Simulation summary

At the VASP (PBEsol) level, Ga-doped SiGe (10% Ge, [Ga] = 10^19.55 cm⁻³) grown at 650 °C (remark: in holes, at the solubility limit) shows a log₁₀(doping limit/cm⁻³) of 19.51. At the DFT code (PBEsol) level, Si: silicon with 2 B and 1 N added, and 2 Si removed, in charge state −1, structure cb2094 shows a net change in energy since the start of -0.31 eV. At the r2SCAN+rVV10 level, monoclinic K2Ag3Ca3Br11 (space group Cm, #8) shows a calculated band gap E_g of 2.51 eV. According to DFT (r2SCAN), orthorhombic InAlO3 (space group Pnma, #62) has an E_f of -2.53 eV/atom.